Calculated properties

When a shorted capacitor of polar (Pca21) Hf0.5Zr0.5O2 (001) between O-ended RuO2(100) electrodes (8 cation planes thick, ordered alloy, rutile RuO2 strained to fit the film, abrupt single-domain model, polarization counted from cubic fluorite, with 1 O removed for each outermost cation at its top interface) is calculated with r2SCAN+rVV10 (remark: not checked against measurements; an electrode reconstructed; sensitive to spin; such voltages were far off in lab checks, mostly with the wrong sign), the built-in voltage V_bi (top minus bottom electron barrier, D = 0) is -0.48 V.
We ran r2SCAN+rVV10 on (001)-oriented polar orthorhombic Hf₀.₅Zr₀.₅O₂ (space group Pca2_1) between short-circuited (110)-oriented tungsten electrodes (8 cation planes thick, ordered alloy, bcc W strained to fit the film, abrupt single-domain model, polarization counted from cubic fluorite, with Sc in place of all the outermost cations and 1/2 O removed for each outermost cation at its top interface) (remark: not checked against measurements; such voltages were far off in lab checks, mostly with the wrong sign) and found that its built-in voltage V_bi (top minus bottom electron barrier, D = 0) is -0.14 V.
When (001)-oriented polar orthorhombic ZrO₂ (space group Pca2_1) between short-circuited (110)-oriented tungsten electrodes (8 cation planes thick, bcc W strained to fit the film, abrupt single-domain model, polarization counted from cubic fluorite, with 1 O added for each outermost cation at its top interface) is calculated with r2SCAN+rVV10 (remark: not checked against measurements; such voltages were far off in lab checks, mostly with the wrong sign), the built-in voltage V_bi (top minus bottom electron barrier, D = 0) is -0.13 V.
When a shorted capacitor of polar (Pca21) Hf0.5Zr0.5O2 (111) between Ru(0001) electrodes (6 cation planes thick, ordered alloy, hcp Ru strained to fit the film, abrupt single-domain model, polarization counted from cubic fluorite, with Mo in place of all the outermost cations and 1 O added for each outermost cation at its top interface) is calculated with r2SCAN+rVV10 (remark: not checked against measurements; rough, as the potential in the film isn't linear; such voltages were far off in lab checks, mostly with the wrong sign), the built-in voltage V_bi (top minus bottom electron barrier, D = 0) is 0.37 V.
When a shorted capacitor of polar (Pca21) Hf0.5Zr0.5O2 (001) between Ti-ended TiN(111) electrodes (8 cation planes thick, ordered alloy, rock-salt TiN strained to fit the film, abrupt single-domain model, polarization counted from cubic fluorite, with Sc in place of all the outermost cations and 1/2 O removed for each outermost cation at its top interface) is calculated with TASK on r2SCAN+rVV10 geometries (remark: not checked against measurements; electrons in the film probably pin an interface's barrier; such voltages were far off in lab checks, mostly with the wrong sign), the built-in voltage V_bi (top minus bottom electron barrier, D = 0) is 0.71 V.